Calculated properties

At the DD-PBE0 on HSE06 geometries level, a complex of lanthanum-site silicon and lanthanum-site germanium (Si_La–Ge_La) in hexagonal La2O3 in P-3m1 (charge -1, spin 1/2, about C1 symmetry, nucleus: Ge with 2 O at 1.91 to 1.95 Å, part of the defect and with the most spin) (remark: this charge is never the stable one) shows a ⁷³Ge quadrupolar coupling constant of -49.4 MHz and a N↑ − N↓ in the atom's Voronoi cell of 0.513 electrons.
At the DD-PBE0 on HSE06 geometries level, Fe on Ga's site next to Ge on Ga's site in wurtzite GaN in P63mc (charge +1, spin 5/2, about Cs symmetry, nucleus: Ge with 4 N at 1.88 Å, part of the defect, 3.2 Å from the atom with the most spin) shows a ⁷³Ge quadrupolar coupling constant of -2.36 MHz and a N↑ − N↓ in the atom's Voronoi cell of 0.009 electrons.
At the HSE06 level, Cr on Ge's site in rutile GeO2 in P42/mnm (charge -1, spin 3/2, about D2h symmetry, nucleus: Ge with 6 O at 1.84 to 1.92 Å, 2.86 Å from the atom with the most spin, mean of 2 alike) shows a ⁷³Ge quadrupolar coupling constant of -24.5 MHz, a quadrupole asymmetry parameter of 0.47, a N↑ − N↓ in the atom's Voronoi cell of 0.006 electrons, an atomic s spin population ρ_s (PAW sphere) of 0.006 electrons and an integrated p spin density inside the atomic PAW sphere of 0.002 electrons.